{"formula": "amorphous SiO2 with 4.1 OH per nm²", "case": "(cyclopentadienyl)tris(dimethylamido)hafnium adsorbed on a full inhibitor layer of bis(dimethylamino)dimethylsilane (bound by SiMe2(NMe2)2 + H* → SiC4H12N* + C2H7N; 2.1 per nm²), 1.45 nm² cell, gas at 10 Pa", "xc": "transition-state theory on HSE06-D3(BJ)//r2SCAN+rVV10", "remark": "not checked against measurements; one patch of a glass that a learned potential made; the slab has a lower form; with estimated vibrations", "log10 of the equilibrium fractional coverage by the intact molecule at 250 °C, ignoring reactions": -7.9}